At the optB86b-vdW level, TiZr2HfO8 (#25) (at 12 GPa) shows a calculated smallest direct gap of 1.899 eV. At the PBEsol level, GeBi3SbS7 (P3m1) shows a conduction-band effective mass of 0.23 m_e.